Computed values

1. Rb₃CdBr₅ [#140]: r2SCAN+rVV10 me* 0.47 m₀
2. SrGe₆N₈ [#44]: r2SCAN me* 0.99 m₀
3. PbZrO₃ [#167]: r2SCAN me* 0.44 m₀
4. KAlBr₆ [#1]: r2SCAN+rVV10 me* 3.90 m₀
5. Fr₂PdSe₂ [#71]: r2SCAN+rVV10 me* 1.20 m₀
6. MnSnWO₆ [#163]: r2SCAN+U me* 0.87 m₀
7. CaZn2Ti2O7 [Imm2]: r2SCAN me* 3.80 m₀
8. C₁₁H₁₃BrO [#4]: r2SCAN+rVV10 me* 4.00 m₀